Calculated properties

Compound  Symmetry  System  Method  Remark  Result
Mg-Sc-Ni compound MgSc5Ni4  P4/mmm, #123  (110)-oriented surface, 6.7 Å thick  r2SCAN+rVV10  -  surface energy 1.51 J/m²
MgGa5O8  F-43m  -  MACE-MPA-0 (machine-learned potential)  -  shear modulus (Hill average) 66.52 GPa; Young's modulus (Hill average) 172.5 GPa; elastic constant C11 196.1 GPa; elastic constant C12 113.6 GPa; elastic constant C44 91.64 GPa; Poisson's ratio (Hill average) 0.296
scandium manganese silver carbide Sc2MnAgC  P4/mmm, #123  neutral Ag vacancy, cell size N_atoms = 30  MS0  not the ground state  density of states within about 0.4 eV of the Fermi level 0.557 states/eV per atom; spin polarisation near the Fermi level -8.68 %; net spin moment of the cell 18.52 μB; largest spin moment on one atom 3.487 μB
BaMgAg2V2O8  P-3, #147  -  SOGGA  doubtful: it includes the strain energy of another functional's geometry  formation energy -2.13 eV per atom
Ba3TiFe2O9  P-3m1  -  GGA-PBEsol  -  lattice constant a 5.599 Å; lattice constant c 13.62 Å
La4Pd3PtP2As2O4  Fmm2, #42  -  r²SCAN  -  density 7.616 g/cm³; mean distance to the nearest neighbour 2.403 Å; lattice constant a 8.403 Å; lattice constant b 8.421 Å; lattice constant c 16.59 Å; mean distance from Pd to its 4 nearest neighbours 2.453 Å
strontium yttrium silver selenide SrYAgSe3  C2/m, #12  neutral interstitial Se, 36-site supercell, all Δμ = 0 relative to the elemental phases  HSE06  -  formation energy 0.62 eV
NbV2C2  R-3m  (11-20) surface, 6.0 Å film  LDA  doubtful: it includes the strain energy of another functional's geometry  surface energy 3.74 J/m²
Hf2FePdSb2  I-42d  -  LDA  -  volume 19.0 Å³ per atom
yttrium gold silicide Y3Au4Si4  Immm, #71  Ag substitutional on Au (3-fold site), Ag doping level: 25%  r2SCAN+SOC  -  density of states within about 0.4 eV of the Fermi level 0.354 states/eV per atom
In2Ga6P3As5  P1, #1  neutral antisite In on the Ga sublattice (site 3 of 6), cell size N_atoms = 32  r²SCAN  -  mean outward shift of the defect site's first shell of neighbours 0.134 Å; largest shift of a host atom 0.152 Å
BaPb4Te5  Immm  -  r²SCAN  -  volume 36.8 Å³ per atom
LuHCl  -  neutral Cl vacancy in a sheet, 24-site supercell, all Δμ = 0 relative to the elemental phases  LDA  doubtful: it includes the strain energy of another functional's geometry  formation energy 4.47 eV
GeSb2SeTe3  Pm, #6  P substitutional on Se (3-fold site), substitution level 1/4  r2SCAN+rVV10  -  computed gap between filled and empty levels 0.000 eV
Ta-Co compound Ta5Co  C2/m, #12  -  GGA-PBEsol  -  density of states within about 0.2 eV of the Fermi level 0.710 states/eV per atom; shear modulus (Hill average) 76.82 GPa; Young's modulus (Hill average) 206.2 GPa; Poisson's ratio (Hill average) 0.342; longitudinal speed of sound in a polycrystal 4.437 km/s; transverse speed of sound in a polycrystal 2.173 km/s
TiSnSe2Te2  P2/m, #10  two-dimensional crystal, thickness of 2 layers  LDA  -  work function 5.56 eV